DFT results

Calculations on [Zr(NCS)(OH)₃(H₂O)₂](aq) (octahedral, singlet, ligand bound by 1 N; ligand, in any protonation state: thiocyanate) with B3LYP-D4/C-PCM with 12 explicit outer waters yield a mean bond length from Zr to the ligand's N of 2.239 Å, a mean bond length from Zr to hydroxide of 2.012 Å, a mean bond length from Zr to water of 2.316 Å, a number of hydrogen bonds donated to the outer waters of 6 and a number of hydrogen bonds accepted from the outer waters of 5.